Calculated properties

According to r2SCAN+rVV10 with dielectric-dependent hybrid r2SCAN band edges, the MgSiAs2(101)/AgAlS2(101) heterointerface, fit 3 (remark: this method missed its lab check) has a valence band offset ΔEv (positive if lower in the substrate) of 0.79 eV and a conduction band offset ΔEc (positive if lower in the substrate) of -1.04 eV.

At the r2SCAN+rVV10 with HSE06 band edges level, R3m ZrCl2(0001) on R-3m NaInSe2(10-14) shows a valence band offset ΔEv (positive if lower in the substrate) of 1.09 eV and a conduction band offset ΔEc (positive if lower in the substrate) of 0.67 eV.